DFT results

r2SCAN+SOC predicts that a neutral tantalum vacancy (site 1 of 5) in Ta5VC3 in #156 (36 atoms per supercell, pure elements as reference) (remark: doubtful: it includes the strain energy of another functional's geometry) has an E_f of 5.32 eV. optB88-vdW gives a neutral gallium vacancy (site 1 of 3) in Sr2Pt3Ga4Sn in #115 (30 atoms per supercell, pure elements as reference) (remark: doubtful: it includes the strain energy of another functional's geometry) an E_f of 1.53 eV.